DFT results

crystal, space group, system, method, remark, result
NbPt2Si3, Pmc21, "Zn substituting for Si (next to 1 Nb, 5 Pt and 2 Si), 1 in 12", PBEsol, -, DOS within ~0.4 eV of EF 0.395 states/eV per atom
B27 titanium monosilicide, -, "Sb_Si, 6.25% Sb", PBEsol, -, DOS within ~0.4 eV of EF 0.420 states/eV per atom
CSi3, R3m, -, revTPSS, doubtful, DOS within ~0.4 eV of EF 0.204 states/eV per atom
TiMoSe4, P-6m2, "Nb substituting for Ti, 11.1% Nb", r2SCAN+D3(BJ), -, DOS within ~0.4 eV of EF 0.283 states/eV per atom
MgAu2PbSn2, R3m, "Cd_Pb, 1 in 4", PBEsol, -, DOS within ~0.4 eV of EF 0.387 states/eV per atom
NbMoSe2Te2, P3m1, "Fe_Mo, 1 in 4", rev-vdW-DF2, -, DOS within ~0.4 eV of EF 0.591 states/eV per atom; spin polarization around the Fermi energy 12.78 %; net magnetic moment of the simulation cell (spin only) 1.472 μB; largest on-site spin moment 1.664 μB
C49 TiSi2, Cmcm, -, PBEsol, -, DOS within ~0.4 eV of EF 0.285 states/eV per atom
GaAlNAs, Pmc21, "O_N, 25% O", PBE, -, DOS within ~0.4 eV of EF 0.134 states/eV per atom
MgAl3B8, P6/mmm, -, rSCAN, "doubtful: the k-mesh, or the interpolation on it, may be too coarse", DOS within ~0.4 eV of EF 0.107 states/eV per atom
Hf3Ge2, P4/mbm, "Zr substituting for Hf (4-fold site), 16.7% Zr", PBE, -, DOS within ~0.4 eV of EF 0.638 states/eV per atom
B2CTe, -, two-dimensional (2D) nanosheet, PBEsol, -, DOS within ~0.4 eV of EF 0.247 states/eV per atom
Cr5Te8, P-3m1, -, PBE, -, DOS within ~0.4 eV of EF 0.435 states/eV per atom; spin polarization around the Fermi energy 65.76 %; largest on-site spin moment 3.104 μB